Calculated properties

crystal & symmetry & method & remark & highest phonon wavenumber at q = 0 (without LO–TO splitting) [cm⁻¹] \\
\hline
orthorhombic Cu$_2$SrSiS$_4$ & No. 23 & r²SCAN & has imaginary modes; without LO-TO splitting & 511 \\
monoclinic Nb$_3$O$_7$F & No. 8 & r²SCAN & without LO-TO splitting & 861 \\
PtRu2O6 & P-3m1 & r²SCAN & without LO-TO splitting & 735 \\
orthorhombic NbO$_2$I & No. 62 & r2SCAN+rVV10 & without LO-TO splitting & 765 \\